DFT results

formula; symmetry; case; functional; remark; result
tetragonal Co7Ir; I4/mmm; -; PBEsol+DMFT; -; "largest lasting moment of a d shell in the paramagnet 1.368 μB; largest instantaneous moment of a d shell 1.795 μB; mass enhancement of the quasiparticles 3.970"
orthorhombic Hf2ZrNiSi4; Pmm2; -; PBEsol+DMFT; -; "largest lasting moment of a d shell in the paramagnet 0.000 μB; largest instantaneous moment of a d shell 0.970 μB; mass enhancement of the quasiparticles 1.021"
ScTaMoIr; F-43m; on the lattice of TiTaMoIr; PBEsol+DMFT; -; "largest lasting moment of a d shell in the paramagnet 0.186 μB; largest instantaneous moment of a d shell 1.692 μB; mass enhancement of the quasiparticles 1.090"
tetragonal Rh2Co3; I4/mmm; at 2 GPa; PBEsol+DMFT; -; "largest lasting moment of a d shell in the paramagnet 0.914 μB; largest instantaneous moment of a d shell 1.660 μB; mass enhancement of the quasiparticles 2.227"
trigonal SrMnSO6; P312; -; PBEsol+DMFT; -; "largest lasting moment of a d shell in the paramagnet 2.954 μB; largest instantaneous moment of a d shell 3.158 μB"
cubic LaNi7O12; Im-3; at 9 GPa; PBEsol+DMFT; -; "largest lasting moment of a d shell in the paramagnet 1.104 μB; largest instantaneous moment of a d shell 1.423 μB"
trigonal PdTe2; P-3m1; +3% biaxial strain in the (10-10) plane; PBEsol+DMFT; -; "largest lasting moment of a d shell in the paramagnet 0.032 μB; largest instantaneous moment of a d shell 0.824 μB; mass enhancement of the quasiparticles 1.019"
SrPd2SnP; I4mm; -2.4% biaxial strain in the (001) plane; PBEsol+DMFT; -; "largest lasting moment of a d shell in the paramagnet 0.016 μB; largest instantaneous moment of a d shell 0.687 μB; mass enhancement of the quasiparticles 1.015"
Hf2PdSb3; P-4m2; -; PBEsol+DMFT; -; "largest lasting moment of a d shell in the paramagnet 0.021 μB; largest instantaneous moment of a d shell 0.758 μB; mass enhancement of the quasiparticles 1.007"
tetragonal Mo3Al4; I4/mmm; -; PBEsol+DMFT; -; "largest lasting moment of a d shell in the paramagnet 0.352 μB; largest instantaneous moment of a d shell 1.799 μB; mass enhancement of the quasiparticles 1.172"
NiGe; P63/mmc; -; PBEsol+DMFT; -; "largest lasting moment of a d shell in the paramagnet 0.048 μB; largest instantaneous moment of a d shell 0.994 μB; mass enhancement of the quasiparticles 1.178"
rhombohedral SrBiFeZrO6; R3; -; PBEsol+DMFT; not the ground state; "largest lasting moment of a d shell in the paramagnet 4.713 μB; largest instantaneous moment of a d shell 4.740 μB"